Calculated properties

formula, space group, system, functional, remark, change in total cell magnetization due to one vacancy [μ_B]
PbSb2Te4, R-3m, neutral Sb vacancy, r2SCAN+rVV10, -, 0.00
huntite-type neodymium gallium borate, -, neutral O monovacancy, HSE06, 4f moments left out, 0.00
orthorhombic Sr2Bi2S5 (strontium bismuth sulfide), Pnma, neutral S monovacancy, r2SCAN+rVV10, -, 0.00
tetragonal Ca2Pt7ZnP3 (calcium platinum zinc phosphide), I-4m2, neutral Zn monovacancy, r2SCAN, -, 0.00
PbTb2Te4, P2/m, neutral Te vacancy, r2SCAN+rVV10, 4f moments left out, 0.00
hexagonal LiBaSb (lithium barium antimonide), P63/mmc, neutral Ba monovacancy, r2SCAN+rVV10, -, 0.00
hexagonal La3AgSnSe7 (lanthanum silver tin selenide), P63, neutral La monovacancy, r2SCAN+rVV10, -, 0.00
tetragonal BaAuSn3 intermetallic, I4mm, neutral Sn monovacancy, r2SCAN, -, 0.00
monoclinic La5Te5S2, C2/m, neutral S monovacancy, r2SCAN+rVV10, -, 0.00
monoclinic Mg2CdSe3 (magnesium cadmium selenide), Cc, neutral Mg monovacancy, r2SCAN, -, 0.00
rhombohedral In3CrO6 (indium chromium oxide), R-3, neutral O monovacancy, r2SCAN, -, 0.00
cubic Cs12KAu4 intermetallic, Im-3, neutral K monovacancy, r2SCAN, -, 0.00
tetragonal Hg3BeSe4 (mercury beryllium selenide), I-42m, neutral Se monovacancy, r2SCAN+rVV10, -, 0.00
tetragonal Fe3Co4Si (iron cobalt silicide), I4/mmm, neutral Co monovacancy, r2SCAN, -, -2.5
GeSiS4, I-4, neutral S vacancy, r2SCAN, -, 0.00
In11Sb3O24, P1, neutral O vacancy, r2SCAN, -, 0.00
hexagonal HoCo4Ni intermetallic, P-6m2, neutral Co monovacancy, r2SCAN, 4f moments left out, -1.55
tetragonal CaMn2Ge2 (calcium manganese germanide), I4/mmm, neutral Mn monovacancy, r2SCAN, -, 3.95
V12O29, C2/m, neutral O vacancy, r2SCAN, -, 2.1
V2MoO8, Cmm2, neutral O vacancy, r2SCAN+rVV10, -, 0.00
orthorhombic zinc silicon nitride, Pna21, neutral N monovacancy, r2SCAN, -, 1
CuNbO3, C2/m, neutral O vacancy, r2SCAN, -, 0.00
rhombohedral BiMgO3 (bismuth magnesium oxide), R3, neutral O monovacancy, r2SCAN, -, 0.00
Hf3ZrN4, P63/mmc, neutral N vacancy, r2SCAN, -, 0.00
Ca2InPN4, Pmn21, neutral N vacancy, r2SCAN, -, 0.00
alpha-iron sesquioxide, R-3c, neutral Fe monovacancy, r2SCAN+U, -, 2
La2Pd5Ge2, P4/mmm, neutral Pd vacancy, r2SCAN, -, 0.00
melilite Sr2CoSi2O7, -, neutral O monovacancy, r2SCAN+U, -, 0.00
Ni3Bi2S2, C2/m, neutral S vacancy, r2SCAN, -, 0.00
Ca2Pt2Zn, Immm, neutral Pt vacancy, r2SCAN, -, 0.00
α-manganese molybdate, -, neutral O monovacancy, r2SCAN+U, -, 0.00
orthorhombic SrAu2Ga intermetallic, Pnma, neutral Ga monovacancy, r2SCAN, -, 0.00